Calculated properties

| Crystal | Case | Functional | Remark | log10 of the rate coefficient for molecular desorption in s⁻¹ at 150 °C |
|---|---|---|---|---|
| amorphous SiO2 with 4.1×10¹⁴ OH/cm² | tetrakis(tert-butoxo)hafnium adsorbed on a full inhibitor layer of acetic acid (bound by AcOH + OH* → C2H3O2* + H2O; 3.4 per nm²), A = 1.45 nm² per cell | transition-state theory on rev-vdW-DF2//r²SCAN+rVV10 | not checked against measurements; one patch of a glass that a learned potential made; the slab has a lower form; with estimated vibrations | 11.5 |